DFT results

* InSb (F-43m) with Si on 3.12% of the In sites (4.5×10²⁰ cm⁻³), periodic array of neutral dopants, at the undoped r2SCAN+rVV10 lattice, no spin-orbit coupling: LAK on r²SCAN geometries (remark: the same calculation in HSE06 missed its lab check) calculated band gap change of the undoped host at the same electron concentration in a jellium background -0.005 eV
* F-43m GaSb with [Mg_Ga] = 1.1×10²¹ cm⁻³ (6.25% of Ga sites), periodic array of neutral dopants, at the undoped r2SCAN+rVV10 lattice, no spin-orbit coupling: DFT (r2SCAN) (remark: the same calculation in HSE06 missed its lab check) calculated ΔEg (undoped host, same hole density, jellium background) 0.001 eV, increase in the optical gap ΔEg,opt (undoped host, equal hole density in jellium) 0.710 eV, hole effective mass from the plasma frequency (undoped host in jellium, same p) 0.350 m_e, unscreened ħω_p (undoped host, same hole concentration in jellium) 2.08 eV
* 2H-MoS₂ (P63/mmc) substitutionally doped with antimony to 3.7×10²⁰ cm⁻³ (1% of the sulfur sites), bulk layered crystal, periodic array of neutral dopants, at the undoped r2SCAN+rVV10 lattice, no spin-orbit coupling: LAK on r²SCAN+rVV10 geometries (remark: the same calculation in HSE06 missed its lab check) calculated ΔEg (undoped host, same hole density, jellium background) 0.002 eV, hole effective mass from the plasma frequency (undoped host in jellium, same p) 0.781 m_e, unscreened ħω_p (undoped host, same hole concentration in jellium) 0.807 eV
* γ-InSe (R3m) with Si on 3.12% of the In sites (5.3×10²⁰ cm⁻³), bulk layered crystal, periodic array of neutral dopants, site beside 3 Se and 1 In (in its layer's upper half, along z), at the undoped r2SCAN+rVV10 lattice, site symmetry 3m, no spin-orbit coupling: TASK on r²SCAN+rVV10 geometries (remark: the same calculation in HSE06 missed its lab check; another form is close in energy, and other methods may prefer it) calculated band gap change of the undoped host at the same electron concentration in a jellium background -0.018 eV
* F-43m BAs with [Ge_As] = 2.3×10²¹ cm⁻³ (6.25% of As sites), periodic array of neutral dopants, at the undoped r2SCAN lattice, no spin-orbit coupling: TASK on r²SCAN geometries (remark: the same calculation in HSE06 missed its lab check) calculated ΔEg (undoped host, same hole density, jellium background) 0.039 eV, hole effective mass from the plasma frequency (undoped host in jellium, same p) 0.343 m_e, unscreened ħω_p (undoped host, same hole concentration in jellium) 3.03 eV